With PET-OMat-S (machine-learned potential), we obtain for the neutral Sc_{Ge} defect in CoGe2NiSc (I-4m2) (25-atom supercell, referenced to the pure elements) a formation energy of 1.5 eV.
Calculations on a (100) slab of NiSi2Ti (~11 Å thick, indexed on the ordered crystal's axes, outermost Ti replaced by Ta) with PBEsol yield a work function φ of 4.7 eV.
Calculations on a neutral V vacancy in UV2 (Fd-3m) (24-atom cell) with TM (remark: doubtful: the cell isn't fully relaxed) yield a near-Fermi-level density of states (DOS, window half-width ≈ 0.4 eV) of 1.824 states/eV per atom.
With sX-LDA, we obtain for the neutral v_{Y} defect (17-fold site) in Al9Ru2Y3 (Immm) (simulation box of 42 atoms) a near-Fermi-level density of states (DOS, window half-width ≈ 0.4 eV) of 0.420 states/eV per atom.
With HSE06, we obtain for the (11-20) surface of Cu2Al3 (P-3m1) (6.1 Å film) (remark: doubtful) a near-Fermi-level density of states (DOS, window half-width ≈ 0.2 eV) of 0.199 states/eV per atom.
Calculations on Mg2NiO4 (Cmmm) with TPSS yield a computed energy band gap of 1.5 eV.
With HSE12, we obtain for the neutral B_{i} defect in Al4Ca2Ga3Mg (P-4m2) (simulation box of 30 atoms) a near-Fermi-level density of states (DOS, window half-width ≈ 0.4 eV) of 0.214 states/eV per atom.
Calculations on Ga3Sr2Zn6 (P-62m) with r2SCAN+D3(BJ)-ATM yield a near-Fermi-level density of states (DOS, window half-width ≈ 0.4 eV) of 0.383 states/eV per atom.
Calculations on the (100) surface of alpha-yttrium fluorosulfide (9.3 Å thick film) with SG4 (remark: doubtful: it includes the strain energy of another functional's geometry) yield a γ_surf of 0.8 J/m^2.
With HSEsol, we obtain for the (100) surface of AlCaPt2Sc (I-4m2) (12.5 Å thick film) a work function φ of 3.5 eV.
Calculations on the (001) surface of CoSb2-type iridium pernitride (4.6 Å thick film) with LDA (remark: doubtful: it includes the strain energy of another functional's geometry) yield a γ_surf of 1.5 J/m^2.
With r2SCAN, we obtain for the (10-10) surface of FePt2 (P-62m) (19.1 Å thick film) a net magnetic moment μ of 1.4 μ_B/atom.
With r2SCAN, we obtain for AgCuAlGaSe2Te2 (C2) a computed energy band gap of 0.9 eV.
Calculations on a (010) slab of Ag5Au6Sn (~9 Å slab cut parallel to {11-20} of the hexagonal parent structure, with Pd occupying the outermost Ag sites) with HSE12 (remark: doubtful) yield a near-Fermi-level density of states (DOS, window half-width ≈ 0.2 eV) of 0.252 states/eV per atom.
Calculations on ScIrO4 (P21/c) with SevenNet-0 (machine-learned potential) yield an E_form of -1.9 eV per atom.
Calculations on AlCo4Ti5 (P4/mmm) with PBEsol yield an E_form of -0.4 eV per atom.